Calculated properties

r2SCAN run on Co3Ga in Pmmn, orthorhombic finished: 44 component of the elastic stiffness tensor in Voigt notation = 31.9 GPa, 55 component of the elastic stiffness tensor in Voigt notation = 63.5 GPa, 66 component of the elastic stiffness tensor in Voigt notation = 45.4 GPa
r2SCAN+U run on MnSnGeO5 in C2/c, monoclinic finished: magnetic moment = 0.00 μB/atom
r2SCAN run on V3Mn2 in P4/mmm, tetragonal finished: mean atomic volume = 13.0 A^3/atom
r2SCAN run on YAgGa2 in Pnma, orthorhombic finished: interband imaginary permittivity ε″ at 0.5 eV = 31, interband imaginary permittivity ε″ at 0.75 eV = 35, interband imaginary permittivity ε″ at 1 eV = 33, interband imaginary permittivity ε″ at 1.25 eV = 32, interband imaginary permittivity ε″ at 1.5 eV = 32, interband imaginary permittivity ε″ at 2 eV = 33
r2SCAN run on ZrNbFe in Amm2 finished: Zr 4d PDOS at E_F (states/eV/Zr atom) = 0.73, Nb 4d PDOS at E_F (states/eV/Nb atom) = 0.76, Fe 3d PDOS at E_F (states/eV/Fe atom) = 0.64
r2SCAN+rVV10 run on BaSrCu2Sb2 in P-3m1, trigonal finished: interband imaginary permittivity ε″ at 3 eV = 8.5, interband imaginary permittivity ε″ at 5 eV = 5.7
r2SCAN run on scheelite-type AgReO4 finished: EFG tensor eigenvalue V_zz for Ag = -2.45 ×10²¹ V/m², EFG asymmetry (Ag) = 0.00, EFG tensor eigenvalue V_zz for Re = 5.45 ×10²¹ V/m², EFG asymmetry (Re) = 0.00, Re quadrupolar coupling constant C_Q (absolute value) = 256 MHz, Re NQR frequency ν_NQR (highest line) = 76.7 MHz
r2SCAN+U shifted to the HSE06 gap run on LuMnF6 in I4/mmm, tetragonal finished: static index of refraction (electronic only) = 1.45, electronic dielectric constant = 2.11, refractive index at 589 nm = 1.47, zero-frequency electronic birefringence Δn(0) = 0.064, birefringence at 589 nm = 0.076, Abbe's number = 36